Computed values

* BaAu₃Si [No. 11], tin-for-silicon substitution, 1 in every 6 substituted: DFT-r2SCAN lattice constant a 4.709 Å, lattice constant b 9.306 Å, lattice constant c 5.314 Å, mean distance from the doped site to its 6 nearest neighbours 2.741 Å, change in volume per atom 2.389 %
* B19 TiPd [Pmma], Co substituting for Pd, 12.5% Co: DFT-r2SCAN lattice constant a 4.504 Å, lattice constant b 2.789 Å, lattice constant c 4.825 Å, mean distance from the doped site to its 12 nearest neighbours 2.711 Å, change in volume per atom -1.851 %
* NiIn6 [P4/mmm]: DFT-r2SCAN lattice constant a 4.446 Å, lattice constant c 8.268 Å
* CdZnTe2 [Cm], Al substituting for Zn (site 3 of 4), 1 in 12: DFT-r2SCAN lattice constant a 7.782 Å, lattice constant b 4.489 Å, lattice constant c 29.50 Å, mean distance from the doped site to its 4 nearest neighbours 2.718 Å, change in volume per atom 0.770 %
* Pb₃Sn₂HgTe₆ [No. 2], antimony-for-tellurium substitution (next to 3 Pb and 3 Sn), 1 in every 18 substituted: DFT-PBEsol lattice constant a 4.456 Å, lattice constant b 8.881 Å, lattice constant c 10.00 Å, mean distance from the doped site to its 6 nearest neighbours 3.089 Å, change in volume per atom -0.689 %
* Ni3Bi2Se2 [I213], Te substituting for Se, 1 in 8: DFT-r2SCAN lattice constant a 8.197 Å, mean distance from the doped site to its 3 nearest neighbours 2.448 Å, change in volume per atom 1.474 %
* MgHf₂S₄ [No. 12]: DFT-r2SCAN lattice constant a 13.90 Å, lattice constant b 3.567 Å, lattice constant c 6.172 Å, density 6.141 g/cm³, mean distance to the nearest neighbour 2.549 Å, β of the conventional cell 115.8 °
* LuPd2Si [Pnma]: DFT-r2SCAN lattice constant a 7.153 Å, lattice constant b 6.962 Å, lattice constant c 5.422 Å
* TiCuAl [I4mm], Au substituting for Cu, 1 in 9: DFT-r2SCAN lattice constant a 2.853 Å, lattice constant c 10.69 Å, mean distance from the doped site to its 12 nearest neighbours 2.751 Å, change in volume per atom 1.643 %
* Y₄AgZn [No. 123]: DFT-r2SCAN lattice constant a 3.577 Å, lattice constant c 12.66 Å
* kesterite-type Cu₂ZnSnSe₄, cadmium-for-copper substitution (site 1 of 2), 1 in every 8 substituted: DFT-r2SCAN lattice constant a 5.764 Å, lattice constant c 11.46 Å, mean distance from the doped site to its 4 nearest neighbours 2.635 Å, change in volume per atom 2.993 %
* beta-Ge₃N₄ [No. 176], beryllium-for-germanium substitution, 1 in every 18 substituted: DFT-r2SCAN lattice constant a 8.035 Å, lattice constant c 3.059 Å, mean distance from the doped site to its 4 nearest neighbours 1.752 Å, change in volume per atom -0.768 %
* 2H-CuAlO2 [P63/mmc], Ta substituting for Cu, 12.5% Ta: DFT-r2SCAN lattice constant a 2.843 Å, lattice constant c 11.55 Å, mean distance from the doped site to its 2 nearest neighbours 1.967 Å, change in volume per atom 2.106 %
* Ga2Se2Te [I41md], In substituting for Ga, 1 in 12: DFT-r2SCAN lattice constant a 7.381 Å, lattice constant c 10.89 Å, mean distance from the doped site to its 4 nearest neighbours 2.657 Å, change in volume per atom 1.636 %
* NbVP [No. 157]: DFT-r2SCAN lattice constant a 6.566 Å, lattice constant c 3.346 Å
* Nb₂Cu [No. 140]: DFT-r2SCAN lattice constant a 6.304 Å, lattice constant c 4.836 Å, density 8.618 g/cm³, mean distance to the nearest neighbour 2.588 Å, shortest distance between two atoms 2.418 Å